Formula & Case & Theory & Remark & Result \\
\hline
bare Ru(0001) & reaction HfCp(NMe2)3 → C11H22HfN3* + H* (by C-H scission; HfCp(NMe2)3 = (cyclopentadienyl)tris(dimethylamido)hafnium) at a full inhibitor layer of 2,2,6,6-tetramethyl-3,5-heptanedione (enol) (bound by Hthd → C11H19O2* + ½ H2; 1.9 per nm²), 1.57 nm² cell & rev-vdW-DF2//r²SCAN+rVV10 & not checked against measurements; a product has no bond to the surface, and might desorb & reaction energy (from the separated reactants to the adsorbed products) 1.03 eV \\
the reaction CH2CN* + O* → CHCN* + OH* on Mo(110) & - & RPBE//rev-vdW-DF2 & not checked against measurements & reaction energy (each species adsorbed separately) 0.93 eV \\